When Cd substituting for Sn in MoSn2 in I4/mcm (1 in 16) is calculated with r2SCAN, the lattice parameter a is 6.803 angstrom, the lattice parameter c is 5.407 angstrom, the ⟨d_NN⟩ (dopant site, 15-fold coordination) is 3.295 angstrom and the relative change in volume per atom is 0.383 %.